First-principles data

[HSE06] tetragonal SrTiO3 [I4/mcm], vanadium (V, which isn't a vacancy) on Ti's site, charge -1, spin 1, about C1 symmetry, nucleus: V with 6 O at 1.96 to 2.03 Å, part of the defect and with the most spin (remark: not checked against measurements; some of the distortion may be the host's own): ⁵¹V quadrupolar coupling constant = 7.92 MHz, asymmetry parameter of the electric-field-gradient (EFG) tensor = 0.05
[r2SCAN on HSE06 geometries] 4H-silicon carbide, complex formed by substitutional vanadium on the silicon site and substitutional gallium on the silicon site, 4H polytype, charge -1, spin 1/2, on the hexagonal site of Si and the quasi-cubic site of Si, about Cs symmetry, nucleus: V with 4 C at 1.92 to 1.98 Å, part of the defect and with the most spin (remark: not checked against measurements): ⁵¹V quadrupolar coupling constant = -4.70 MHz
[DD-PBE0 on HSE06 geometries] beta-Ga2O3 [C2/m], vanadium (V, which isn't a vacancy) on Ga's site, charge +1, spin 1/2, on the Ga site with 6 O at a mean 2.00 Å, about Cs symmetry, nucleus: V with 6 O at 1.87 to 2.07 Å, part of the defect and with the most spin (remark: not checked against measurements): ⁵¹V quadrupolar coupling constant = -7.60 MHz